## monoclinic O₂Si (Cm)
DFT-HSE06 results
electronic permittivity: 1.85
refractive index: 1.36
birefringence: 0.019
reflectance below the gap: 0.023
electronic polarisability: 2.98 Å³ per formula unit
expt.: O2Si (amorphous): electronic permittivity = 2.25; O2Si (amorphous, fused quartz): refractive index = 1.46 (visible); O2Si (phase not stated): size of the birefringence = 0.009

## tetragonal ordered ZnGe₀.₅Si₀.₅As₂ (I4̄)
r2SCAN+SOC results
remark: The undoped crystal's own electrons and holes change the coefficient by 10 μV/K or more up to 10¹⁸ per cm³ at 900 K, and the second set's often at heavier doping and lower temperature too. Those values hang on the gap, and on giving electrons and holes the same relaxation time. r2SCAN usually makes a gap too narrow. HSE06 gives these bands a gap of 1.34 eV
undoped Seebeck coefficient with scattering by density of states (600 K): -557 μV/K
undoped Seebeck coefficient with scattering by density of states (900 K): -381 μV/K